Within HSE06, Co on C's site in 4H-SiC (P63mc) (on the 2a site with 4 Si neighbours at a mean 1.89 Å) is found to have a nearest-neighbour distance d_NN of Co (neighbour: C), charge +2 of 2.08 Å, a Co off-site displacement, q = +2 of 1.37 Å, a nearest-neighbour distance d_NN of Co (neighbour: Si), charge +1 of 2.07 Å, a Co off-site displacement, q = +1 of 1.22 Å, a nearest-neighbour distance d_NN of Co (neighbour: C), charge 0 of 2.06 Å and a Co off-site displacement, q = 0 of 1.60 Å.